AcTaO4 in Pca21, #29 by r2SCAN meta-GGA → volume 14.3 Å³/atom